Simulation summary

Q: What does DFT-r2SCAN give for monoclinic Ho₂SiO₅ [P2₁/c, no. 14]?
A: The G-modulus is 64 GPa and the E is 169 GPa.